{"compound": "TiAlAg2", "space_group": "Cmcm, orthorhombic", "method": "EAM (force field)", "remark": "doubtful: it relaxed to a cell whose proportions differ from the given one's by over 8%", "shear modulus (VRH average) [GPa]": 27.37, "E_Hill [GPa]": 75.39, "maximum zone-centre vibrational frequency of the computational cell [1/cm]": 265.1, "alloy formation enthalpy from the P63/mmc parent compounds TiAg3 and TiAl3 [meV atom⁻¹]": -20.93, "ν (Hill average)": 0.377, "polycrystalline P-wave velocity [km s⁻¹]": 4.477}
{"compound": "FePt4", "space_group": "I4/m, tetragonal", "method": "EAM (force field)", "shear modulus (VRH average) [GPa]": 74.38, "E_Hill [GPa]": 205.1, "elastic tensor component C11 [GPa]": 362.6, "elastic tensor component C12 [GPa]": 231.1, "elastic tensor component C13 [GPa]": 249.9, "elastic tensor component C33 [GPa]": 356.1}
{"compound": "Sr2TiPbO6", "space_group": "C2/m", "method": "PBEsol", "shear modulus (VRH average) [GPa]": 62.14, "E_Hill [GPa]": 163.7, "ν (Hill average)": 0.317, "polycrystalline P-wave velocity [km s⁻¹]": 5.907, "vt (polycrystal) [km s⁻¹]": 3.059}
{"compound": "Cd2SnSiAs4", "space_group": "I-42m", "method": "HSE12s", "shear modulus (VRH average) [GPa]": 30.91, "E_Hill [GPa]": 79.57, "elastic tensor component C11 [GPa]": 85.77, "elastic tensor component C12 [GPa]": 49.66, "elastic tensor component C13 [GPa]": 47.97, "elastic tensor component C33 [GPa]": 98.95}
{"compound": "CdBi2Te2Se2", "space_group": "C2, monoclinic", "method": "LDA", "shear modulus (VRH average) [GPa]": 14.78, "E_Hill [GPa]": 39.30, "ν (Hill average)": 0.330, "polycrystalline P-wave velocity [km s⁻¹]": 2.782, "vt (polycrystal) [km s⁻¹]": 1.402, "ΘD (elastic) [K]": 151.0}
{"compound": "HgSc2Se2Te2", "space_group": "C2, monoclinic", "method": "PBEsol", "shear modulus (VRH average) [GPa]": 7.17, "E_Hill [GPa]": 19.33, "ν (Hill average)": 0.348, "polycrystalline P-wave velocity [km s⁻¹]": 2.416, "vt (polycrystal) [km s⁻¹]": 1.165}
{"compound": "TaTiN2", "space_group": "P31m, trigonal", "method": "SevenNet-0 (machine-learned potential)", "shear modulus (VRH average) [GPa]": 75.68, "E_Hill [GPa]": 206.9, "elastic tensor component C11 [GPa]": 345.8, "elastic tensor component C12 [GPa]": 230.4, "elastic tensor component C13 [GPa]": 185.6, "elastic tensor component C33 [GPa]": 439.6}
{"compound": "In7As2Sb5", "space_group": "R3m, rhombohedral", "method": "PBEsol", "shear modulus (VRH average) [GPa]": 20.81, "E_Hill [GPa]": 54.16, "elastic tensor component C11 [GPa]": 76.55, "elastic tensor component C12 [GPa]": 32.59, "elastic tensor component C13 [GPa]": 26.72, "elastic tensor component C33 [GPa]": 83.36}
{"compound": "Ag2AlBSe4", "space_group": "I-4, tetragonal", "method": "PET-OMAD-S (machine-learned potential)", "shear modulus (VRH average) [GPa]": 17.07, "E_Hill [GPa]": 47.31, "elastic tensor component C11 [GPa]": 92.14, "elastic tensor component C12 [GPa]": 62.03, "elastic tensor component C13 [GPa]": 58.02, "elastic tensor component C33 [GPa]": 82.33}
{"compound": "HfTiN2O", "space_group": "I4mm", "method": "PBEsol", "shear modulus (VRH average) [GPa]": 43.27, "E_Hill [GPa]": 119.7, "elastic tensor component C11 [GPa]": 209.9, "elastic tensor component C12 [GPa]": 159.2, "elastic tensor component C13 [GPa]": 131.9}
{"compound": "YInCu2Te4", "space_group": "P2/m", "method": "PET-OMat-S (machine-learned potential)", "shear modulus (VRH average) [GPa]": 16.13, "E_Hill [GPa]": 42.33, "ν (Hill average)": 0.312, "polycrystalline P-wave velocity [km s⁻¹]": 3.095, "vt (polycrystal) [km s⁻¹]": 1.619, "ΘD (elastic) [K]": 176.8}
{"compound": "RbTaO3", "space_group": "Cmmm, orthorhombic", "method": "SevenNet-0+D3(BJ) (machine-learned potential)", "shear modulus (VRH average) [GPa]": 69.84, "E_Hill [GPa]": 179.7, "ν (Hill average)": 0.287, "polycrystalline P-wave velocity [km s⁻¹]": 5.615, "vt (polycrystal) [km s⁻¹]": 3.071, "ΘD (elastic) [K]": 422.0}